## rhombohedral Al4C3
PBEsol on HSE06 bands+SOC results
basal-plane hole mobility at room temperature: 29.88 cm²/(V s)
c-axis μ_p at room temperature: 11.59 cm²/(V s)
average μ_h in the strain plane at room temperature: 20.73 cm²/(V s)
hole drift mobility perpendicular to the plane of strain (T = 300 K): 29.88 cm²/(V s)

## GaAl3N4 [R3m]
PBEsol on HSE06 bands+SOC results
basal-plane hole mobility at room temperature: 44.27 cm²/(V s)
c-axis μ_p at room temperature: 0.161 cm²/(V s)
average μ_h in the strain plane at room temperature: 44.27 cm²/(V s)
hole drift mobility perpendicular to the plane of strain (T = 300 K): 0.161 cm²/(V s)

## trigonal ordered Hf0.5Ti0.5S2 [P-3m1]
PBEsol on HSE06 bands+SOC results
basal-plane hole mobility at room temperature: 18.29 cm²/(V s)
c-axis μ_p at room temperature: 77.71 cm²/(V s)
average μ_h in the strain plane at room temperature: 18.29 cm²/(V s)
hole drift mobility perpendicular to the plane of strain (T = 300 K): 77.71 cm²/(V s)

## rhombohedral ZnSnS2 [R3m]
PBEsol on HSE06 bands+SOC results
basal-plane hole mobility at room temperature: 15.96 cm²/(V s)
c-axis μ_p at room temperature: 78.90 cm²/(V s)
average μ_h in the strain plane at room temperature: 15.96 cm²/(V s)
hole drift mobility perpendicular to the plane of strain (T = 300 K): 78.90 cm²/(V s)

## tetragonal ZnBeS2 [P-4m2]
PBEsol on HSE06 bands+SOC results
remark: doubtful
basal-plane hole mobility at room temperature: 77.58 cm²/(V s)
c-axis μ_p at room temperature: 79.19 cm²/(V s)
average μ_h in the strain plane at room temperature: 77.58 cm²/(V s)
hole drift mobility perpendicular to the plane of strain (T = 300 K): 79.19 cm²/(V s)

## tetragonal ordered In0.5Al0.5P [P-4m2]
PBEsol on HSE06 bands+SOC results
basal-plane hole mobility at room temperature: 196.5 cm²/(V s)
c-axis μ_p at room temperature: 186.8 cm²/(V s)
average μ_h in the strain plane at room temperature: 191.6 cm²/(V s)
hole drift mobility perpendicular to the plane of strain (T = 300 K): 196.5 cm²/(V s)

## Si5C3 [I-42m]
PBEsol on HSE06 bands+SOC results
remark: doubtful
basal-plane hole mobility at room temperature: 259.1 cm²/(V s)
c-axis μ_p at room temperature: 181.2 cm²/(V s)
hole mobility along the stress direction at room temperature: 181.2 cm²/(V s)
mean transverse hole mobility μ_h (⊥ loading axis, T = 300 K): 259.1 cm²/(V s)

## B3P2Sb [P3m1]
PBEsol on HSE06 bands+SOC results
basal-plane hole mobility at room temperature: 2440 cm²/(V s)
c-axis μ_p at room temperature: 599.8 cm²/(V s)
average μ_h in the strain plane at room temperature: 2440 cm²/(V s)
hole drift mobility perpendicular to the plane of strain (T = 300 K): 599.8 cm²/(V s)

## rhombohedral NaGeAs [R3m]
PBEsol on HSE06 bands+SOC results
remark: doubtful
basal-plane hole mobility at room temperature: 10.14 cm²/(V s)

## AlBNP [P3m1]
PBEsol on HSE06 bands+SOC results
basal-plane hole mobility at room temperature: 265.0 cm²/(V s)
c-axis μ_p at room temperature: 48.17 cm²/(V s)
average μ_h in the strain plane at room temperature: 265.0 cm²/(V s)
hole drift mobility perpendicular to the plane of strain (T = 300 K): 48.17 cm²/(V s)

## CuPt-ordered Ga0.5Al0.5As
PBEsol on HSE06 bands+SOC results
remark: doubtful
basal-plane hole mobility at room temperature: 258.4 cm²/(V s)
c-axis μ_p at room temperature: 227.7 cm²/(V s)
average μ_h in the strain plane at room temperature: 258.4 cm²/(V s)
hole drift mobility perpendicular to the plane of strain (T = 300 K): 227.7 cm²/(V s)

## trigonal ordered In0.25Al0.75N [P3m1]
PBEsol on HSE06 bands+SOC results
basal-plane hole mobility at room temperature: 37.22 cm²/(V s)
c-axis μ_p at room temperature: 0.015 cm²/(V s)
average μ_h in the strain plane at room temperature: 37.22 cm²/(V s)
hole drift mobility perpendicular to the plane of strain (T = 300 K): 0.015 cm²/(V s)

## wurtzite GaP [P6_3mc]
PBEsol on HSE06 bands+SOC results
basal-plane hole mobility at room temperature: 269.4 cm²/(V s)
c-axis μ_p at room temperature: 176.5 cm²/(V s)
average μ_h in the strain plane at room temperature: 223.0 cm²/(V s)
hole drift mobility perpendicular to the plane of strain (T = 300 K): 269.4 cm²/(V s)
experiment: GaP (F-43m): hole mobility = 150 cm²/(V s) (298 K); GaP (sphalerite, F-43m): hole mobility = 150 cm²/(V s) (293 K)

## rhombohedral ordered Ge0.25Si0.75 [R3m]
PBEsol on HSE06 bands+SOC results
basal-plane hole mobility at room temperature: 1186 cm²/(V s)
c-axis μ_p at room temperature: 742.7 cm²/(V s)
average μ_h in the strain plane at room temperature: 1186 cm²/(V s)
hole drift mobility perpendicular to the plane of strain (T = 300 K): 742.7 cm²/(V s)

## rhombohedral ordered Mg0.5Cd0.5Se [R3m]
PBEsol on HSE06 bands+SOC results
basal-plane hole mobility at room temperature: 50.60 cm²/(V s)
c-axis μ_p at room temperature: 10.64 cm²/(V s)
hole mobility along the stress direction at room temperature: 10.64 cm²/(V s)
mean transverse hole mobility μ_h (⊥ loading axis, T = 300 K): 50.60 cm²/(V s)